cubic Ir4Sn4Sr3 (space group I-43m) | DFT (r2SCAN) | mean atomic volume 24.3 Å³/atom
monoclinic GeNa (space group C2/c) | DFT (r2SCAN) | mean atomic volume 24.6 Å³/atom
tetragonal AlGa2PdY (space group I-4m2) | DFT (r2SCAN) | mean atomic volume 18.1 Å³/atom
RbFeRu2O8 (space group C2/m) | r2SCAN+U | mean atomic volume 16.2 Å³/atom
NbMnB (space group Pmma) | DFT (r2SCAN) | mean atomic volume 11.5 Å³/atom
monoclinic Cs4Se6SiSn (space group Cm) | r2SCAN+rVV10 | mean atomic volume 37.8 Å³/atom
orthorhombic Ag2PdSc (space group Pmmn) | DFT (r2SCAN) | mean atomic volume 17.2 Å³/atom
orthorhombic BaKNbS4 (space group Pnma) | r2SCAN+rVV10 | mean atomic volume 28.5 Å³/atom